Computed values

Within r2SCAN, an O atom (bonded to 2 In and 1 Ga; to 3 In and 1 Ga without the defect; 2.13 Å from the defect) at an O vacancy holding one H (charge +1; as H on metal; the missing O was bonded to 4 In; nearest metals In at 2.1 Å, In at 2.2 Å, In at 2.3 Å, In at 3.0 Å and Ga at 3.3 Å) in a-In-Ga-O (cation ratio In:Ga = 3:1) (remark: not checked against measurements; a learned potential made the glass; without the cell's charged background, about 0.2 eV higher per unit of positive charge; with the core hole its sign may differ) is found to have an initial-state O 1s binding-energy shift (relative to its element's mean in the defect-free film) of 0.22 eV and an initial-state O 1s binding-energy shift (relative to the same atom without the defect) of 0.18 eV.
A C atom (bonded to 3 H and Si; C-Si 1.86 Å; one of 2 alike) of intact adsorbed SiMe3(NEt2) on O-precovered Ru(0001) (0.25 ML, hcp sites, 2×2) (adsorbed at an areal density of 0.99/nm²) was studied in RPBE ΔSCF on r2SCAN+rVV10 geometries (remark: not checked against measurements; the hole is probably overscreened in this small cell), where its core-level C 1s binding-energy shift (relative to C bonded to 3 H and Si in gaseous SiMe3(NEt2), after adding the adsorbate-free surface's work function) equals -0.16 eV.
Within a collision-limit estimate on PBE0-D3(BJ), the gas-phase reaction PtMe2(tmeda) → PtMe(tmeda) + Me (tmeda: tetramethylethylenediamine) (remark: not checked against measurements) is found to have a log10 of an upper bound on the high-pressure rate constant in s⁻¹ (200 °C) of -14.2, a log10 of an upper bound on the high-pressure rate constant in s⁻¹ (300 °C) of -8.4 and a log10 of an upper bound on the high-pressure rate constant in s⁻¹ (400 °C) of -4.3.
Within DD-PBE0 on r2SCAN+rVV10 geometries, anatase TiO2 ((101) film at +1% biaxial strain, space group C2/m) (remark: not checked against measurements) is found to have a calculated band gap of 3.50 eV.
single Bi atom on freestanding pristine monolayer 1H-WSe2 was studied in RPBE on r2SCAN+rVV10 geometries (remark: the same calculation in r2SCAN+rVV10 missed its lab check), where its binding energy (at its deepest site, against the free atom, positive if bound) equals -0.06 eV and its energy relative to the free atom (at the transition state for passing through) equals 7.15 eV.
The band of the O-H stretch of OH bonded to Hf and Si (one mode per cell) at the reacting site before the step Hf-O-H* + SiH3(NiPr2) → Hf-O-SiH3* + HNiPr2 (earlier: HfCl4 binds at O-H and loses Cl as HCl, then H2O replaces the grafted group's Cl with OH, releasing HCl (three times)) on α-cristobalite SiO2(101) with 4.9 single silanols per nm² (1.6 nm² cell) was studied in r2SCAN+rVV10 (remark: such values missed their lab check in r2SCAN+rVV10), where its harmonic wavenumber equals 3693 cm-1, its anharmonic wavenumber (Morse estimate) equals 3501 cm-1 and its harmonic wavenumber with D in place of H equals 2688 cm-1.
Within LAK on r2SCAN geometries, an O atom (bonded to 2 In and 2 Ga; 3.09 Å from the defect) at an O vacancy holding two H (charge +2; as one H on metal and a hydroxyl; the missing O was bonded to 2 In and 1 Ga; nearest metals Ga at 1.8 Å, In at 2.4 Å, Zn at 2.9 Å, In at 3.0 Å and In at 3.7 Å) in amorphous InGaZnO4 (cooled at 270 K/ps) (remark: such values missed their lab check; a learned potential made the glass) is found to have a quadrupole coupling C_Q of ¹⁷O of 3.32 MHz.
Within rev-vdW-DF2, the elementary step SiICH2CHCH2* + * → SiCH2CHCH2* + I* on NiSi2(111) with Si termination (remark: this method missed its lab check) is found to have an activation barrier from the adsorbed reactant of 0.19 eV.
The reaction Si-O + NH3 → Si-NH2 + H-O of one molecule with one Si-O bond in Si32C16O48H32 model of organosilicate glass (SiCOH) in which one bridge in four is CH2 (in the final state after cleaving one typical 1.64 Å bond of a 131° Si–O–Si bridge, attacked Si center with 2 O and 2 C ligands, leaving O linked to 2 Si) was studied in r2SCAN+rVV10 (remark: the glass is a bond-switching model; other bonds change too), where its distance from the attacked Si to the leaving O equals 3.14 Å, its distance from the attacked Si to the molecule's N equals 1.80 Å, its distance from the molecule's N to the transferred H equals 3.30 Å and its distance from the leaving O to the transferred H equals 0.96 Å.
Within harmonic transition-state theory on r2SCAN+rVV10//rev-vdW-DF2, the reaction W((CH3)3CN)2(N(CH3)2)2* → W((CH3)3CN)2(N(CH3)2)* + N(CH3)2* on W(110) (remark: the same calculation in rev-vdW-DF2 missed its lab check on barriers) is found to have a log10 of the forward rate constant in s⁻¹ (200 °C) of 12.1, a log10 of the forward rate constant in s⁻¹ (300 °C) of 12.4, a log10 of the forward rate constant in s⁻¹ (400 °C) of 12.6, a log10 of the backward rate constant in s⁻¹ (300 °C, per site at unit coverages) of 1.3 and a log10 of the reaction probability per collision from the gas (300 °C) of 0.0.
Within HSE06, interstitial O in 4H-SiC in P63mc (4H polytype, charge +1, spin 1/2, about Cs symmetry, nucleus: Si with 4 C at 1.81 to 1.87 Å, 1.81 Å from the atom with the most spin, mean of 2 alike) (remark: the isotropic part lacks core polarization) is found to have an isotropic ²⁹Si hyperfine coupling a of 34.0 MHz and an axial ²⁹Si hyperfine coupling b (A∥ = a + 2b) of 1.30 MHz.
Within r2SCAN with spin–orbit coupling + Boltzmann transport with a constant mean free path, ZrPtGa in P-62c (r2SCAN structure) (remark: the same calculation in r2SCAN missed its lab check; so anisotropic that a polycrystal's value can lie far from the mean) is found to have an ordinary weak-field Hall coefficient at 295 K (negative if electron-like) (field along a) of -4.89 ×10⁻¹⁰ m³/C, an ordinary weak-field Hall coefficient at 295 K (negative if electron-like) (field along c) of 11.9 ×10⁻¹⁰ m³/C and an ordinary weak-field Hall coefficient at 295 K (negative if electron-like) (averaged over directions) of 0.692 ×10⁻¹⁰ m³/C.